Hf2SSe2Te (P3m1), +2.4% biaxial strain in the (0001) plane, other dimensions held / PBEsol / DOS within ~0.2 eV of EF 0.162 states/eV per atom